Simulation summary

## silicon carbodiimide nitride (Si2CN4) (#41), lead at the silicon position (PbSi)
r2SCAN results
unpaired electron count at charge 0: 0.0
unpaired electron count at charge -1: 1
unpaired electron count at charge -2: 0.0
local magnetic moment on the Pb atom in charge state -1, within its PAW sphere: 0.17 μB

## ordered Mg0.125Zn0.875Se (#216), scandium at the magnesium position (ScMg), chemically ordered alloy
r2SCAN results
unpaired electron count at charge +1: 0.0
unpaired electron count at charge 0: 1